DFT results

r²SCAN on HSE06 geometries predicts that Fe_i-H_i in diamond cubic silicon (charge +2, spin 3/2, about Cs symmetry, nucleus: Si with 4 Si at 2.36 to 2.41 Å and 1 Fe at 2.77 Å, 2.77 Å from the atom with the most spin, mean of 2 alike) has a spin density integrated over the atom's Voronoi cell of -0.003 electrons.
HSE06 ΔSCF on r²SCAN+rVV10 geometries gives a surface O atom (bonded to 6 La; 2.0 Å below the adsorbate-free surface's top heavy atom) beside the adsorbed product of the step MoO2Cl2 → MoO2Cl* + Cl* on La2O3(0001) (hexagonal phase, clean surface) (at a coverage of 0.83/nm²) (remark: its lab check passed, but had no case like this; the substrate's O line converged slowly; the product may have lower forms; a little less sure, as it converged slowly) an O 1s BE shift from the substrate signal of -0.36 eV.
r²SCAN+rVV10 predicts that a C atom (in C5CrO5; bonded to O and Cr, and to Ni of the surface) of reacted Cr(CO)6 (split into C5CrO5 (on Ni and Si) and CO (on Ni)) on clean NiSi(010) (Pnma setting, b the shortest axis) (at a coverage of 0.89/nm²) (remark: the thin slab distorts; the surface is metastable, as it has a lower form; other products may be lower) has a d(C–O) of 1.16 Å, a d(C–Cr) of 2.04 Å, a carbon–nickel bond distance to the surface of 1.98 Å and a height z (z = 0 at the top heavy atom of the adsorbate-free surface) of 2.2 Å.
r²SCAN gives Ba-substituted polar orthorhombic HfO2 with Ba on 3.12% of cation sites and 1.56% of the O sites vacant to compensate it (0% biaxially strained (111) film, disorder represented by a single Hf31BaO63 SQS, concerted polarization flip, polar and spacer layers exchanging roles) (remark: not checked against measurements) a relative energy of the reversed state (initial state = 0, dopants not redistributed) of 28.3 meV per formula unit and a spontaneous polarisation along c, taken as half the switched charge of 47.4 μC cm⁻².
transition-state theory on r²SCAN+rVV10 predicts that (benzene)(1,3-cyclohexadiene)ruthenium adsorbed on a full inhibitor layer of acetic acid (bound by AcOH → C2H3O2* + ½ H2; 7.6 per nm²) on bare Ru(0001) (1.57 nm² cell, gas at 10 Pa) (remark: not checked against measurements; with estimated vibrations) has a common logarithm of the fraction of sites occupied by the intact molecule at equilibrium at 250 °C, disregarding reactions of -10.7.
r²SCAN + transition-state theory with r²SCAN vibrations gives the Al adatom on Al-terminated C2/m CuAl(110) (ideal cut, lowest-energy termination, cell with β = 125°) (remark: this method missed its lab check on pure metals' adatoms; this ideal face wouldn't be stable in equilibrium; the path runs obliquely to this direction) a log10 D_defect (cm²/s) at 300 °C, ∥ [1-10] of -7.2.
DD-PBE0 on HSE06 geometries gives Al on Ti's site in rutile TiO2 (space group P42/mnm) (charge +1, spin 1, about Cs symmetry, nucleus: O with 2 Ti at 1.90 to 2.01 Å and 1 Al at 1.91 Å, 2.68 Å from the atom with the most spin) an isotropic hyperfine parameter a for ¹⁷O of -5.71 MHz, a uniaxial hyperfine constant b of the oxygen-17 nucleus (A∥ = a + 2b) of 2.53 MHz and a spin density integrated over the atom's Voronoi cell of 0.056 electrons.
TASK gives oxygen vacancy near the a-HfO2/a-In3GaZn2O8 interface (a-HfO2 side of interface 2, d = 0.0 Å) (remark: one site in one model; shallow levels aren't counted; includes a wider rearrangement of the stack; a lower structure may be missing) a stable charge state q for any EF in the a-In3GaZn2O8 gap of 2 e.
PBE0-D3(BJ) on r²SCAN+rVV10 geometries gives the reaction Si-H + HF → Si-F + H2 of one molecule with one Si-H bond in SiN:H (Si-rich, amorphous, H content 13 at.%, model Si52N56H16) (at one 1.49 Å bond picked for a low transition state, with the attacked Si bonded to 1 H, 2 N and 1 Si, and the leaving H to 1 Si) (remark: not checked against measurements; the glass is a bond-switching model) a pre-reactive complex energy relative to the separated reactants (free molecule and empty glass) of -0.56 eV.
HSE06 on r²SCAN geometries predicts that crystalline germanium (Fd-3m) doped to 1.4×10²¹ cm⁻³ with substitutional bismuth (3.12 atomic percent) (neutral dopants in a periodic supercell, undoped r2SCAN lattice parameters, without SOC, CBM taken at L) (remark: not checked against measurements; the Fermi level is uncertain; the sampled k-points may miss some valleys) has a Fermi level relative to the conduction band minimum of 0.479 eV.
r²SCAN gives mode I cleavage on (01-12) in bismuth (space group R-3m, No. 166) (structure type A7, atomic plane spacing at the cut: 3.07 Å) a number of broken bonds per unit area of 9.0 per nm² and a longitudinal elastic constant normal to the plane of 63 GPa.
HSE predicts that missing O atom near the interface of a SiO2 film on Si(111) (interface 2, depth 1.0 Å into a-SiO2, 2 silicon neighbors) (remark: one site in one model) has a net spin magnetic moment in charge state +1 of 1 μ_B, a shortest Si-Si distance across the vacancy in charge state +1 of 4.55 Å and a largest local magnetic moment by Hirshfeld analysis, on Si, charge state +1 of 0.58 μ_B.